Simulation summary

Within EV93, Se2Te in C2, monoclinic is found to have a reflectance R at λ = 589 nm of 62.33 %, a refractive index at 589 nm of 4.437, an imaginary part of the refractive index at 589 nm of 4.190, a refractive index at 193 nm of 1.125 and an imaginary part of the refractive index at 193 nm of 1.239. Hf_Zr in B4VZr in P6/mmm, hexagonal (site fraction 1/4) was studied in GGA-PBEsol, where its reflectance R at λ = 589 nm equals 48.46 %, its refractive index at 589 nm equals 2.608, its refractive index at 193 nm equals 2.139 and its imaginary part of the refractive index at 193 nm equals 1.537. Within TPSS, stannic sulfide (SnS2) in Pa-3, cubic is found to have a reflectance R at λ = 589 nm of 42.08 %, a refractive index at 589 nm of 3.410, an imaginary part of the refractive index at 589 nm of 2.025, a refractive index at 193 nm of 1.529 and an imaginary part of the refractive index at 193 nm of 2.028. Measurements on SnS2 (P-3m1) find a refractive index of 2.85 (at 589 nm, middle principal value). Within LAK, AuB in Fmmm is found to have a reflectance R at λ = 589 nm of 44.36 %, a refractive index at 589 nm of 1.096, an imaginary part of the refractive index at 589 nm of 1.867, a refractive index at 193 nm of 1.767 and an imaginary part of the refractive index at 193 nm of 1.750. Within r²SCAN, CGe3Si2 in Cm, monoclinic is found to have a reflectance R at λ = 589 nm of 35.52 %, a refractive index at 589 nm of 3.923, an imaginary part of the refractive index at 589 nm of 0.319, a refractive index at 193 nm of 1.322 and an imaginary part of the refractive index at 193 nm of 3.021. Within r²SCAN, Mg_Ga^× in GaMgS4Y in Imma, orthorhombic (28-atom supercell) is found to have a reflectance R at λ = 589 nm of 16.08 %, a refractive index at 589 nm of 2.337, an imaginary part of the refractive index at 589 nm of 0.051, a refractive index at 193 nm of 2.598 and an imaginary part of the refractive index at 193 nm of 1.351. N_O (6-fold site) in Na6O9S2 in I4/mmm, tetragonal (site fraction 1/18) was studied in GGA-PBEsol, where its reflectance R at λ = 589 nm equals 6.063 %, its refractive index at 589 nm equals 1.653, its imaginary part of the refractive index at 589 nm equals 0.019, its refractive index at 193 nm equals 1.731 and its imaginary part of the refractive index at 193 nm equals 0.177. Within r2SCAN+D3(BJ), S4Se3Sn4Te in Pm, monoclinic is found to have a reflectance R at λ = 589 nm of 30.91 %, a refractive index at 589 nm of 3.421, an imaginary part of the refractive index at 589 nm of 0.509, a refractive index at 193 nm of 1.912 and an imaginary part of the refractive index at 193 nm of 2.538. Within GGA-PBEsol, Ga4Hf3Mg4Rh4Zr in P-43m, cubic (remark: doubtful: the k-mesh, or the interpolation on it, may be too coarse) is found to have a reflectance R at λ = 589 nm of 44.02 %, a refractive index at 589 nm of 3.257 and an imaginary part of the refractive index at 589 nm of 2.270. Within revTPSS, Ge3SiTiW in C2, monoclinic is found to have a reflectance R at λ = 589 nm of 55.36 %, a refractive index at 589 nm of 4.183, an imaginary part of the refractive index at 589 nm of 3.258, a refractive index at 193 nm of 1.828 and an imaginary part of the refractive index at 193 nm of 3.630. Within SOGGA, Nb3Pt2Ta2Ti in C2, monoclinic is found to have a reflectance R at λ = 589 nm of 66.36 %, a refractive index at 589 nm of 4.042, an imaginary part of the refractive index at 589 nm of 4.757, a refractive index at 193 nm of 1.712 and an imaginary part of the refractive index at 193 nm of 2.737. Within mBEEF, Al6La2Pd5Pt3 in Pm, monoclinic is found to have a reflectance R at λ = 589 nm of 59.29 %, a refractive index at 589 nm of 1.786, an imaginary part of the refractive index at 589 nm of 3.128, a refractive index at 193 nm of 1.611 and an imaginary part of the refractive index at 193 nm of 1.619. Within rSCAN, GaMgRhZr in F-43m, cubic (remark: doubtful: the k-mesh, or the interpolation on it, may be too coarse) is found to have a reflectance R at λ = 589 nm of 46.61 %, a refractive index at 589 nm of 3.143 and an imaginary part of the refractive index at 589 nm of 2.527. Al3Cu8GaY2 in P-4m2, tetragonal was studied in GGA-PBEsol, where its reflectance R at λ = 589 nm equals 52.19 %, its refractive index at 589 nm equals 3.269, its refractive index at 193 nm equals 1.142 and its imaginary part of the refractive index at 193 nm equals 1.923. Te substituting for Ag in delafossite AgAlO2 in R-3m (25% Te) was studied in r²SCAN, where its reflectance R at λ = 589 nm equals 17.40 %, its refractive index at 589 nm equals 2.423, its imaginary part of the refractive index at 589 nm equals 0.131, its refractive index at 193 nm equals 1.601 and its imaginary part of the refractive index at 193 nm equals 1.151. Ga4HfMg4Rh4Zr3 in P-43m, cubic was studied in GGA-PBEsol (remark: doubtful: the k-mesh, or the interpolation on it, may be too coarse), where its reflectance R at λ = 589 nm equals 48.03 %, its refractive index at 589 nm equals 3.341 and its imaginary part of the refractive index at 589 nm equals 2.621.